## γ-CuMoO4, Cr_Cu (site 2 of 3), 1-in-6 replacement
HSE results
remark: doubtful: the cell isn't fully relaxed
ΔE_sub: -3.31 eV

## K2LiGaP2 (Ibam)
HSE results
remark: doubtful
CBM effective mass: 0.79 m₀

## monoclinic Mo2SSe2Te (No. 8)
r2SCAN+rVV10 results
calculated VBM–CBM gap: 0.85 eV

## BaCdOS, (11-20)-oriented film, around 8 Å in thickness, indices relative to the ordered structure's axes
HISS+SOC results
IP: 5.61 eV

## SrHN (Pnma)
r²SCAN results
lattice constant a: 7.534 angstrom
b: 3.946 angstrom
c-axis length: 5.596 angstrom
ρ: 4.098 g/cm³
average nearest-neighbor distance: 1.529 angstrom
min. internuclear distance: 1.030 angstrom

## tetragonal Cu3AsSe4 (No. 121), Br_Se, 1-in-16 replacement
SOGGA results
mean density of states in a window of roughly ±0.4 eV centred on EF: 0.421 states/eV per atom

## monoclinic La3RuTe (No. 12)
r2SCAN+rVV10+SOC results
remark: doubtful: the cells may differ in a second way, such as a distortion that only some of them made, so their differences needn't come from the stated change
mean density of states in a window of roughly ±0.4 eV centred on EF: 0.668 states/eV per atom

## orthorhombic SnSiO4 (No. 20)
MACE-MPA-0 (machine-learned potential) results
volume per atom: 17.9 Å3/atom

## tetragonal VNi6In (No. 123), Ni_V×, 32-atom simulation cell
r²SCAN results
mean density of states in a window of roughly ±0.4 eV centred on EF: 0.768 states/eV per atom
spin polarization near EF: -34.11 %
net spin magnetisation per cell: 3.894 μ_B
largest local magnetic moment (spin contribution): 0.937 μ_B

## triclinic Mo3ReS6Te2 (No. 1)
PBEsol+DMFT results
maximum dynamically screened moment of a d shell in the paramagnetic state: 0.104 μ_B
largest instantaneous d-shell magnetic moment: 1.750 μ_B

## CdZn4Te5 (Cm), neutral Zn vacancy (site 4 of 4), 30-atom cell, from the pure elements
GGA-PBEsol results
energy of formation: 2.23 eV

## monoclinic Pt7Ag4 (No. 12)
r²SCAN results
volume per atom: 15.9 Å3/atom

## tetragonal HfNi2Si2 (No. 139), Cd_Hf, 1-in-5 replacement
r2SCAN+SOC results
mean density of states in a window of roughly ±0.4 eV centred on EF: 0.494 states/eV per atom

## monoclinic K2Cd2SSe2 (No. 12)
r²SCAN results
CBM effective mass: 0.23 m₀

## trigonal Na2ThP2 (No. 164), Si_P, 1-in-18 replacement
PBEsol+SOC results
net spin magnetisation per cell: 0.983 μ_B
largest local magnetic moment (spin contribution): 0.148 μ_B
largest orbital moment magnitude on any atom: 0.017 μ_B

## In8N3As5 (Pmm2), Si substituting for As (site 1 of 3), 1 in 10
r²SCAN results
ΔE_sub: 1.67 eV

## tetragonal Ni5PdFe2 (No. 139)
GGA-PBEsol results
bulk modulus: 218 GPa

## triclinic Y6P3TeSe2 (No. 2), S_Se, 1-in-6 replacement
GGA-PBEsol results
ΔE_sub: -0.30 eV

## rhombohedral CuSiAsS(11-20) slab (No. 160), 3.8 Å slab
v2-sregTM results
IP: 5.44 eV

## orthorhombic SrCaMgAsSb (No. 36)
BLYP results
CBM effective mass: 0.31 m₀

## rhombohedral YScAl2N4(11-20) slab (No. 160), 7.8 Å slab
rev-vdW-DF2 results
remark: doubtful: it includes the strain energy of another functional's geometry
E_surf: 2.35 J m-2

## orthorhombic Nb2Pd(1 0 0) slab (No. 69), 5.4 Å slab
HISS+SOC results
electron work function: 3.81 eV

## ReSeTe, S substituting for Se (site 1 of 2) in a sheet, 1 in 12
PET-MAD-S 1.6 (machine-learned potential) results
ΔE_sub: -0.40 eV

## Sc4Pt2CuZn (R-3m), (11-20) surface, 9.2 Å film
HSE results
electron work function: 3.69 eV

## monoclinic Cu2GaAlS2Se2 (No. 5), Pd_Cu (site 2 of 2), 1-in-10 replacement
HSE results
calculated energy gap between occupied and unoccupied states: 1.294 eV
net spin magnetisation per cell: 1 μ_B
largest local magnetic moment (spin contribution): 0.551 μ_B

## BaIrGe (P4/nmm), (100) surface, 8.4 Å film
r2SCAN+SOC results
electron work function: 2.64 eV

## Zr2Ti3C5 (R-3m), neutral Ti vacancy (site 2 of 2), 40-atom cell, from the pure elements
r²SCAN results
energy of formation: 9.68 eV

## monoclinic Cd2Hg2SiGeSe8 (No. 5)
r²SCAN results
remark: doubtful
harmonic average of the effective mass of holes over crystal directions: 0.807 m₀

## monoclinic Mg3Cd3SSe5 (No. 8), Bi_Mg (site 2 of 3), 1-in-9 replacement
MS2 results
remark: doubtful: it includes the strain energy of another functional's geometry
ΔE_sub: 3.82 eV

## tetragonal Cs2CaCl2I2 (No. 139)
PET-OMAD-S (machine-learned potential) results
volume per atom: 39.2 Å3/atom

## tetragonal Ba2Pd4SnSb3 (No. 115), V_Ba×, relative to the pure elements, supercell of 30 atoms
GGA-PBEsol results
energy of formation: 3.89 eV

## monoclinic Sb6Se4Te5 (No. 12)
HISS results
calculated VBM–CBM gap: 0.27 eV